2H-aluminium nitride, substitutional beryllium on the aluminum site adjacent to substitutional yttrium on the aluminum site (Be(Al)–Y(Al)); r2SCAN; lowest energy found relative to the nearest pair (charge -1, 4.37 Å apart) 0.14 eV
iridarsenite (iridium diarsenide), (0 1 0) slab, top layer As, then Ir; r2SCAN; surface energy 1.5 J/m2
ScRhF6 in R-3, self-trapped electron; r2SCAN; trapping energy 1.33 eV; level below conduction band 2.65 eV; distortion energy 1.32 eV; hopping barrier 0.60 eV
ScCrS3 in R-3, (0001) surface, ending in Sc over 3 S; r2SCAN; surface energy 0.3 J/m2